* ZrGaO4 [C2/m]: r2SCAN+rVV10 crystal density 5.05 g/cm³, signed distance to the hull of all other phases (positive above) 92 meV/atom, cohesive energy of the solid 6.11 eV per atom